{"compound": "nickel monosilicide", "space_group": "Pnma", "system": "Li diffusion via vacancies, Si-substitutional, in a pair with V_Si, axes chosen so that c > a > b", "method": "r2SCAN", "remark": "this method missed its lab check", "activation energy of diffusion at a fixed vacancy concentration [eV]": 1.29}
{"compound": "substrate-free HfO2 film 6 cation layers thick, cut parallel to the (001) plane of the tetragonal P42/nmc crystal", "system": "indices based on a 3.6 × 3.6 × 5.2 Å unit cell, +1.5% in-plane biaxial strain, no adsorbates", "method": "one-shot HSE06 on r2SCAN+rVV10 orbitals and geometries", "remark": "not checked against measurements; it may have no barrier to the lower form; only metastable; the k-mesh can miss a band edge", "mean ionization potential (IP) of the top and bottom surfaces [eV]": 8.32, "electron affinity χ (two-surface average) [eV]": 2.54, "theoretical E_gap (counting any surface states) [eV]": 5.8}
{"compound": "amorphous Al2O3 with 7.2×10¹⁴ OH/cm²", "system": "reaction O-H* + Ru(dmbd)(CO)3 → O-Ru(CO)3(dmbd·H)* (Ru(dmbd)(CO)3 = tricarbonyl(2,3-dimethylbutadiene)ruthenium), supercell area of 1.11 nm²", "method": "HSE06-D3(BJ)//r2SCAN+rVV10", "remark": "r2SCAN+rVV10 missed its lab check on barriers; a lower path may exist; one patch of a glass that a learned potential made; the slab has a lower form", "energy barrier with respect to the adsorbed state [eV]": 1.31, "E_TS relative to the separated reactants [eV]": 0.27}
{"compound": "Ir(111) + 1.0 F nm⁻² (terrace)", "system": "etch step *IrF3 + *F → IrF4(g) (the Ir is an adatom, and takes F from the terrace), cell area 1.02 nm²", "method": "r2SCAN+rVV10", "remark": "a structure isn't fully relaxed", "r(Ir-F) at the TS, bond formed [angstrom]": 2.12, "ν_imag of the transition state (lower bound) [cm^-1]": 85}
{"compound": "gas-phase dissociative ionization e⁻ + AlH(NEtMe2) → AlH + NEtMe2⁺ + 2 e⁻", "method": "PBE0-D3(BJ)//ωB97X-D3(BJ)", "remark": "not checked against measurements", "0 K thermochemical limit for the reaction [eV]": 8.21}
{"compound": "HZO", "space_group": "Pc", "system": "F incorporated on the O sublattice adjacent to a H interstitial defect, polar orthorhombic phase, Hf and Zr in alternate (001) planes, charge -1, spin 1/2, on the O site with 1 Hf and 2 Zr at a mean 2.11 Å, about C1 symmetry, nucleus: Zr with 6 O at 2.12 to 2.48 Å, 1 F at 2.15 Å and 1 H at 2.16 Å, with the most spin", "method": "HSE06", "remark": "this charge is never the stable one", "Voronoi atomic spin population ρ [electrons]": 0.365, "N_s↑ − N_s↓ in the atom's PAW sphere [electrons]": 0.035, "local p-channel spin population (PAW-sphere projection) [electrons]": 0.001, "integrated d spin density inside the atomic PAW sphere [electrons]": 0.267, "f-projected spin magnetization within the atom's PAW sphere [electrons]": 0.001}
{"compound": "β-Si3N4(0001) with surface densities of 6.0 nm⁻² for NH2 and 6.0 nm⁻² for NH", "system": "band of the scissor of NH2 bonded to Si (4 modes per cell) at the reacting site after the step Mo(CO)6 → Mo(CO)5* + CO, simulation cell of 1.5 nm²", "method": "r2SCAN+rVV10", "remark": "such values missed their lab check in r2SCAN+rVV10; the product may have lower forms", "intensity-weighted band center in the harmonic approximation [cm^-1]": 1546, "harmonic freq. (deuterated, H → D) [cm^-1]": 1148}
{"compound": "hydroxylated monoclinic ZrO2(-111) with 4.5 bridging OH nm⁻²", "system": "reaction O-H* + HfCl4 → O-HfCl3* + HCl at a full inhibitor layer of (dimethylamino)trimethylsilane (bound by SiMe3(NMe2) + H* → SiC3H9* + C2H7N; 3.0 per nm²), less one molecule per cell,, in-plane cell area 1.33 nm², pressure of the gas 10 Pa", "method": "transition-state theory on ωB97M-V//r2SCAN+rVV10", "remark": "not checked against measurements; with estimated vibrations", "log10 of the net rate per site in s⁻¹ at 150 °C, ignoring competing reactions": 3.3, "log10 of the net rate per site in s⁻¹ at 250 °C, ignoring competing reactions": 4.1, "log10 of the net rate per site in s⁻¹ at 350 °C, ignoring competing reactions": 4.1}
{"compound": "breakdown of CH3C(C)O already adsorbed on cobalt (0001) into CH3CO* and adsorbed C", "method": "r2SCAN+rVV10//rev-vdW-DF2", "remark": "the same calculation in rev-vdW-DF2 missed its lab check", "E_a from the adsorbed reactant [eV]": 1.06}
{"compound": "organosilicate glass (SiCOH) with one methyl group to each Si (modelled as Si22C22O33H66)", "system": "reaction Si-O + NH3 → Si-NH2 + H-O of one molecule with one Si-O bond, at one 1.63 Å bond picked as typical, with the attacked Si bonded to 3 O and 1 C, and the leaving O to 2 Si at an angle of 148° to the bond", "method": "r2SCAN+rVV10", "remark": "the glass is a bond-switching model", "zero-point contribution to the precursor-state energy (referenced to the gas-phase molecule and pristine glass) [eV]": 0.07, "ΔZPE‡ relative to the separated gas molecule and glass host [eV]": 0.07, "ΔE_ZPE for the reaction (starting from the free gas and the empty glass) [eV]": 0.07}
{"compound": "gas-phase reaction MoHF4 → MoF3 + HF", "method": "ωB97M(2)//PBE0-D3(BJ)", "remark": "not checked against measurements", "enthalpy of reaction at 298 K [kJ/mol]": 58.6}
{"compound": "atomic S adsorbed on α-quartz SiO2(0001) with 9.7 geminal silanols per nm²", "system": "adsorbate loading of 0.70 per nm²", "method": "r2SCAN+rVV10", "remark": "at best metastable, as a reacted form is lower in r2SCAN+rVV10", "shortest adsorbate–surface S–O distance [angstrom]": 1.81, "length of the shortest O-H···S H-bond, measured from the surface H atom to the acceptor [angstrom]": 1.95}
{"compound": "Ca3Ir4Si4", "space_group": "I-43m", "system": "r2SCAN structure", "method": "LAK + Boltzmann transport with a constant mean free path", "remark": "the same calculation in r2SCAN missed its lab check", "Hall carrier density at 295 K from the absolute value of the average Hall coefficient [×10²² cm⁻³]": 8.02, "μ_Hall/ℓ (T = 295 K, MFP ℓ in nm) [cm²/(V s)]": 0.235}
{"compound": "pristine Pt(111)", "system": "one impact of a neutral 6.8 eV Xe atom, projectile launched 30° from the normal, aimed to miss one top-layer platinum atom by 1.27 Å and another by 1.59 Å, 0 K substrate, depths taken from the highest host atom, negative above it", "method": "r2SCAN molecular dynamics", "remark": "one trajectory, not a mean", "potential energy gained by the system at time 120.9 fs [eV]": 2.56, "potential energy gained by the system at time 156.9 fs [eV]": 2.74, "potential energy gained by the system at time 192.9 fs [eV]": 2.60, "potential energy gained by the system at time 228.9 fs [eV]": 2.57, "potential energy gained by the system at time 300.9 fs [eV]": 2.05, "potential energy gained by the system at time 336.9 fs [eV]": 1.42}
{"compound": "non-crystalline In–Ga–Zn oxide with [In]:[Ga]:[Zn] = 2:3:1", "system": "O atom (neighbours Ga at 1.91 Å (which has 4 O), Zn at 2.08 Å (4 O), In at 2.25 Å (5 O), In at 2.31 Å (5 O); 2.26 Å from the defect) at an O vacancy (charge +2; the missing O was bonded to 1 In and 2 Ga; nearest metals In at 2.2 Å, Ga at 2.2 Å, Ga at 2.3 Å, In at 3.4 Å and Zn at 3.4 Å)", "method": "r2SCAN ΔSCF", "remark": "not checked against measurements; a learned potential made the glass; without the cell's charged background, about 0.2 eV higher per unit of positive charge", "oxygen 1s core-level binding energy minus its mean value in the film without defects [eV]": 0.51}
{"compound": "reaction of adsorbed AlH3Cl with adsorbed WCl4 to form adsorbed WHCl4 and AlH2Cl on W(110)", "method": "optB88-vdW//rev-vdW-DF2", "remark": "the same calculation in rev-vdW-DF2 missed its lab check; only an estimate, as no saddle converged", "E_act vs. separately adsorbed reactants [eV]": 0.77}
{"compound": "CH3CHCH2 on CO-precovered Rh(111) (9.9 CO/nm²)", "system": "A = 1.01 nm²", "method": "rev-vdW-DF2", "shortest C-Rh distance (adsorbate C, surface Rh) [angstrom]": 2.22, "longest C-H bond length in the adsorbate [angstrom]": 1.12, "d_max(C-C) within the adsorbate [angstrom]": 1.49}
{"compound": "pristine Ru(0001)", "system": "tricarbonyl(trimethylenemethane)ruthenium adsorbed on a full inhibitor layer of ethanol (bound by EtOH → C2H5O* + ½ H2; 5.7 per nm²), less one molecule per cell,, in-plane cell area 1.57 nm², pressure of the gas 10 Pa", "method": "transition-state theory on r2SCAN+rVV10", "remark": "not checked against measurements; it binds more strongly between the inhibitors; with estimated vibrations", "log10 of the equilibrium site occupancy (fraction of sites) by the intact molecule at 250 °C, neglecting reactions": -10.4}
{"compound": "an isolated pair of neutral Na atoms", "system": "lowest electronic state found", "method": "scalar-relativistic r2SCAN", "HOMO energy at 0.1 Å [eV]": -1.88, "HOMO energy at 0.125 Å [eV]": -2.02, "HOMO energy at 0.15 Å [eV]": -3.77, "HOMO energy at 0.2 Å [eV]": -9.71, "HOMO energy at 0.25 Å [eV]": -7.02, "HOMO energy at 0.3 Å [eV]": -6.27}
{"compound": "amorphous InGaZnO4 (cooled at 270 K/ps)", "system": "O atom (bonded to 2 In and 1 Zn at 1.97 to 2.08 Å), defect-free, quenched sample 1", "method": "r2SCAN with semicore states", "remark": "such values missed their lab check; a learned potential made the glass", "electric quadrupole coupling constant C_Q of the O-17 nucleus [MHz]": 5.69}
{"compound": "OH/H-terminated Si(100)-(2×1) (one of each per dimer, all OH on the same side of the dimer row)", "system": "reaction O-H* + Ru(EtCp)2 → O-Ru(EtCp)* + EtCpH (Ru(EtCp)2 = bis(ethylcyclopentadienyl)ruthenium) at a full inhibitor layer of (dimethylamino)trimethylsilane (bound by SiMe3(NMe2) + H* → SiC3H9* + C2H7N; 3.4 per nm²), less one molecule per cell,, supercell area of 1.18 nm²", "method": "optB88-vdW//r2SCAN+rVV10", "remark": "not checked against measurements", "ΔE, separated reactants → adsorbed products [eV]": 0.97}
{"compound": "fluorinated rutile SnO2(110) surface (4.7 terminal F/nm², 4.7 bridging F/nm²)", "method": "r2SCAN ΔSCF on r2SCAN+rVV10 geometries", "remark": "its lab check passed, but had no case like this; its calibration, in a metal, may not carry over", "Sn 3d5/2 core-electron binding energy (CEBE) in the slab interior at ~7 Å depth, referred to vacuum and anchored to one measured line [eV]": 494.68}
{"compound": "homogeneous gas reaction in which SiH2I2 and Al(CH3)3 swap ligands to yield SiH2ICH3 and Al(CH3)2I", "method": "r2SCAN-D4//ωB97X-D3(BJ)", "remark": "not checked against measurements", "activation enthalpy at 298 K relative to the separated reactants on the singlet surface [kJ/mol]": 61.2}
{"compound": "hydrolysis of the Si–O bond in Si(OH)3-OAl(OH)2(H2O) (aluminum silicate cluster model) by water in aqueous solution", "system": "extra explicit H2O: 3, medium: pure water, mechanism: associative", "method": "LC-ωPBE-D3(BJ)/SMD//B3LYP-D4", "remark": "this method missed its lab check; the change with temperature is unreliable; the metal has fewer neighbors than in many solids, so may react far more easily than its film; the metal may hold too few waters; forms with a further bridge, which can be much lower, were left out", "common logarithm of the transition-state theory (TST) rate per bond per second in pure water at 80 °C": 0.9, "common logarithm of the transition-state theory (TST) rate per bond per second in pure water at 160 °C": 2.0}
{"compound": "the reaction ZrI4* + H* → ZrI3* + HI* on Si-terminated ZrSi2(021) (axes c < a < b)", "method": "harmonic transition-state theory on optB88-vdW//rev-vdW-DF2", "remark": "the same calculation in rev-vdW-DF2 missed its lab check on barriers; the saddle is mainly another motion than the bond's breaking", "log10 of the forward rate constant in site⁻¹ s⁻¹ at 200 °C and unit coverages": -6.2, "log10 of the forward rate constant in site⁻¹ s⁻¹ at 300 °C and unit coverages": -2.7, "log10 of the forward rate constant in site⁻¹ s⁻¹ at 400 °C and unit coverages": -0.2, "log10 of the backward rate constant in site⁻¹ s⁻¹ at 300 °C and unit coverages": 6.6}
{"compound": "a proton bound to O at the 180° domain wall on (100) in polar orthorhombic (Pca21) HfO2", "system": "with the tetragonal pattern kept and the polar layers in register, charge +1, defect at (0.25, 0.75, 0.25) of the non-polar parent's cell, 3-fold O site, one defect per 51 Å² of wall, wall moving with oxygen staying in its cation tetrahedron", "method": "r2SCAN+rVV10", "remark": "not checked against measurements; the fixed cell favours places midway through a step; depends on the cell's width; a lower path may be missing; uncorrected for its images' field, which can attract the wall", "activation energy for the domain wall to step through the defect (easier direction) [eV]": 0.640, "energy barrier for the DW to step through the point defect, hard direction of motion [eV]": 0.693, "overall DW propagation barrier across the defect site (easier direction) [eV]": 0.725, "overall activation energy for the domain wall to cross the defect, harder direction [eV]": 0.737}
{"compound": "PdSb2", "space_group": "Pa-3", "system": "r2SCAN structure", "method": "PBEsol + Boltzmann transport with a constant mean free path", "remark": "the same calculation in r2SCAN missed its lab check", "ordinary low-field Hall coefficient R_H at 295 K (negative for electrons) [×10⁻¹⁰ m³/C]": 5.16}
{"compound": "non-crystalline In–Ga–Zn oxide with [In]:[Ga]:[Zn] = 2:1:1", "system": "In atom (with a share of the trapped electrons; neighbours O at 2.09, 2.26 and 2.32 Å; nearest metal Zn at 2.60 Å; 3.84 Å from the defect) at interstitial H (charge -1; as a hydroxyl; nearest metals Ga at 2.4 Å, Zn at 2.5 Å, In at 2.6 Å, Zn at 2.7 Å and Ga at 3.1 Å)", "method": "LAK ΔSCF on r2SCAN geometries", "remark": "not checked against measurements; a learned potential made the glass; metals trap two of the electrons, and in HSE06 such forms are almost never as stable as charge +1; includes a lasting rearrangement of the glass; without the cell's charged background, about 0.2 eV higher per unit of positive charge", "indium 3d core-level binding energy minus its mean value in the film without defects [eV]": 0.02}
{"compound": "homogeneous gas reaction in which PtCl2(CO)2 and SiH2I2 swap ligands to yield PtClI(CO)2 and SiH2ClI", "method": "r2SCAN-D4//ωB97X-D3(BJ)", "remark": "not checked against measurements", "ΔH_rxn at 298 K [kJ/mol]": -47.4}
{"compound": "Co at the coincidence interface of Cu(111) with β-Si3N4(0001)", "system": "one solute atom per 0.50 nm², matched at 9:1 surface cells, rotated by 0°, Si3N4 strained by -0.3% and -0.3%", "method": "r2SCAN", "remark": "not checked against measurements; an idealized interface, with no sites tried inside the Si3N4", "impurity segregation energy from substitutional solution in bulk copper, energetically most favourable site (negative if bound) [eV]": -0.25}
{"compound": "elementary step HCHO* → HCO* + H* at the Al/Rh-terminated (110) surface of RhAl", "method": "r2SCAN+rVV10//rev-vdW-DF2", "remark": "not checked against measurements", "reaction energy for separately adsorbed reactants and products [eV]": -0.28}
{"compound": "Ni3Sn2", "space_group": "Pnma", "system": "crystal structure from r2SCAN, cell edges b, a, c in order of increasing length", "method": "PBEsol", "ballistic conductance per unit area across the (111) plane [×10¹⁵ S/m²]": 0.520}